DFT results

ordered GaAs0.8Sb0.2 in Cm
functional: GFN1-xTB (tight binding)
volume: 25.0 Å^3/atom

WMo7N8 in P3m1
functional: DFT (PBE)
volume: 10.2 Å^3/atom

Pb2ZrGeO6 in Amm2, -3.6% biaxial strain parallel to (100)
functional: revPBE
volume: 13.8 Å^3/atom

Pb2STe in R-3m
functional: DFT (PBE)
volume: 31.3 Å^3/atom

NbAl5 in P6322
functional: AM05
volume: 16.0 Å^3/atom

Ag2Cu2Al in Immm, +2.4% biaxial strain parallel to (100)
functional: DFT (PBE)
volume: 15.3 Å^3/atom

ordered Ge0.5Sn0.5S0.5Se0.5 in Amm2, at 6 gigapascals
functional: vdW-DF
volume: 23.3 Å^3/atom

tribarium tungstate (Ba3WO6) in R-3
functional: DFT (PBEsol)
volume: 18.3 Å^3/atom